| compound | symmetry | case | theory | remark | result |
|---|---|---|---|---|---|
| tetragonal Pd7Ta | I4/mmm | - | mBEEF | - | density of states within about 0.2 eV of the Fermi level 0.426 states/eV per atom |
| trigonal CaSe3Sn2 | P-3m1 | - | B3LYP | - | onset of strong absorption (10 per μm) 2.585 eV; reflectance at 589 nm 34.27 %; refractive index at 589 nm 3.822; extinction coefficient at 589 nm 0.081; refractive index at 193 nm 1.060; extinction coefficient at 193 nm 2.071 |
| hexagonal CoGa2Ti6 | P-62m | - | GGA-PBEsol | - | formation energy -0.4 eV per atom |
| orthorhombic Al4InP4Sb | Imm2 | - | GGA-PBEsol | - | formation energy -0.4 eV per atom |
| NaMgSbCl6 | P312 | - | GGA-PBEsol | - | bulk modulus 21 GPa |
| monoclinic benzene (C6H6) | - | 4 GPa | non-SCC DFTB+LJ (tight binding) | doubtful | hole mass (harmonic mean over directions) 6.055 m_e |
| rhombohedral Al3NiW2 | R-3m | - | DFT-LDA | doubtful: it includes the strain energy of another functional's geometry | formation energy -0.3 eV per atom |
| cubic CaCl6Si | Fm-3m | - | HSEsol+SOC | - | calculated band gap 3.6 eV |
| orthorhombic BF5Pb | Pmn21 | - | SevenNet-0 (machine-learned potential) | - | volume 13 Å³ per atom |
| orthorhombic BiPTe | Pnma | - | GGA-PBEsol | without LO-TO splitting | highest zone-center phonon 331 cm⁻¹ |
| tetragonal MgSe5Zn4 | I4/mmm | - | DFT-LDA | - | density of states within about 0.2 eV of the Fermi level 0.249 states/eV per atom |
| tetragonal AlTa4W5 | P4/mmm | - | PET-OMAD-S (machine-learned potential) | - | elastic constant C44 68.45 GPa; Poisson's ratio (Hill average) 0.358; longitudinal speed of sound in a polycrystal 4.366 km/s; transverse speed of sound in a polycrystal 2.052 km/s; elastic Debye temperature 271.4 K |